First-principles data

Calculations on PtSnGe (Cmce) with r²SCAN yield a net moment of 0.00 μB/atom.
Calculations on Mg3Sc2Al8Te8S10 (R-3m, rhombohedral) with HSE06+D3 yield a calculated band gap of 2.71 eV.
Calculations on CsBa7Ir12O38 (R3) with r²SCAN yield a net moment of 0.00 μB/atom.
Calculations on Ru4Ir6Sb11Te9 (P1) with r2SCAN+rVV10 yield a volume of 22.6 Å³/atom.
With r²SCAN, we obtain for LiHfPd2 (I4/mmm, tetragonal) an energy of formation of -0.60 eV/atom.
Calculations on SrTh3Al8 (Pmmn, orthorhombic) with r²SCAN yield a bulk modulus of 70 GPa.
With r²SCAN, we obtain for MgO (P6_3/mmc, hexagonal) a shear modulus of 125 GPa and a Young's modulus of 300 GPa. When MgO (Fm-3m) is measured, the Young's modulus is 300 GPa (298 K). When MgO (periclase (rocksalt), Fm-3m) is measured, the shear modulus is 130.2 GPa (298 K, adiabatic).
With r2SCAN+U, we obtain for NiAl3V4O16 (P-1, triclinic) (remark: the magnetic order is undecided) a net moment of 0.04 μB/atom.
With HSE06, we obtain for YInTiO5 (Pnma, orthorhombic) a net moment of 0.00 μB/atom.
Calculations on BaCuO2 (Cmcm) with r2SCAN+U yield a shear modulus of 36 GPa and a Young's modulus of 95 GPa.
Calculations on an aluminum dopant on a silicon site in olivine-type Ca2SiS4 with the study of a defect (r2SCAN, against HSE06's band edges, with one trapped carrier's self-interaction removed) yield a defect's formation energy in mid-gap, under the growth that favours it of -0.02 eV.
With r2SCAN with the RPA's correction, we obtain for Zr6AlGe (Fm-3m) a mean energy of a set of vacancies with the RPA's correction of 1.74 eV.
Calculations on DySF (P4/nmm, tetragonal) with r2SCAN+rVV10 (remark: 4f moments left out) yield a net moment of 0.00 μB/atom.
With r²SCAN, we obtain for the TaNb2Re3(0001) surface (P-3m1, trigonal) a surface energy of 3.55 J/m2.
Calculations on SrY4Ga5 (Cmcm) with r2SCAN+rVV10 yield a calculated band gap of 0.00 eV.
With r2SCAN+rVV10, we obtain for Hg3ZnBeSe5 (P1, triclinic) a density of 7.22 g/cm³, an energy above competing phases of 31 meV/atom and a cohesive energy of 2.61 eV/atom.
Calculations on La2Be30Si3 (P-6, hexagonal) with r²SCAN yield a volume of 10.3 Å³/atom.
With r²SCAN, we obtain for the (100) surface of SiO2 (Ibam) a surface energy of 1.41 J/m2. When SiO2 (amorphous) is measured, the mean surface energy is 0.27 J/m² (surface enthalpy).
With r²SCAN, we obtain for the BaW6O12(01-12) surface (R-3, rhombohedral) an adsorption energy of whole H2 in r2SCAN of -0.26 eV.
Calculations on a (01-1)-oriented surface of Cu3O2(O2) (P-1, triclinic) with r2SCAN+U+rVV10 yield a surface energy of 1.34 J/m2.
Calculations on BaVO2(SeO3)F (Pbca) with r²SCAN yield a net moment of 0.00 μB/atom.
Calculations on SrBe4SnO7 (P6_3mc, hexagonal) with r2SCAN+rVV10 yield a volume of 9.1 Å³/atom.
Calculations on InAlSb2 (Pmc2_1, orthorhombic) with r2SCAN+rVV10 yield an energy of formation of -0.21 eV/atom.
Calculations on the MnCu7(111) surface (Fm-3m, cubic) with RPBE yield an adsorption energy of H by RPBE of -0.19 eV.